Computed values

crystal  space group  theory  enthalpy of formation [eV atom⁻¹]
CoAl₂  Fd3̄m, cubic  r2SCAN  -0.39